## Pd-Ni compound Pd<sub>3</sub>Ni<sub>2</sub> (space group C2/c), ferromagnetic
DFT-r2SCAN results
formation enthalpy: 0.02 eV atom⁻¹

## Mo-Ru-Co compound MoRu<sub>2</sub>Co (space group Pmm2)
DFT-PBEsol results
formation enthalpy: 0.00 eV atom⁻¹

## Hf-V-Mn compound HfV<sub>6</sub>Mn<sub>2</sub> (space group C2/m)
DFT-HSE06 results
formation enthalpy: 0.25 eV atom⁻¹

## PbHg<sub>2</sub>ZnTe<sub>4</sub> (lead mercury zinc telluride) (space group I-4)
DFT (LDA) results
remark: doubtful: it includes the strain energy of another functional's geometry
formation enthalpy: -0.14 eV atom⁻¹

## Nb<sub>5</sub>P (niobium phosphide) (space group Cmmm)
PET-OMat-S (machine-learned potential) results
formation enthalpy: -0.22 eV atom⁻¹

## Ta<sub>4</sub>SnC<sub>2</sub>Se (space group P-6m2)
PET-MAD-S 1.6 (machine-learned potential) results
formation enthalpy: -0.56 eV atom⁻¹

## CaMgPd<sub>2</sub>Si<sub>2</sub> (calcium magnesium palladium silicide) (space group P-3m1)
DFT-HSE06 results
remark: doubtful: it includes the strain energy of another functional's geometry
formation enthalpy: -0.73 eV atom⁻¹

## WNb<sub>2</sub>S<sub>2</sub>Te<sub>4</sub> (space group P3m1)
r²SCAN+D3(BJ) results
formation enthalpy: -0.52 eV atom⁻¹